crystal & space group & system & method & energy relative to the P63/mmc structure [meV/atom] \\
\hline
rhombohedral C & #166 & initially R-3m, polymorph 1 & r2SCAN+rVV10 & 5.80 \\
monoclinic InS & #12 & - & PBE+D3(BJ) & -11.44 \\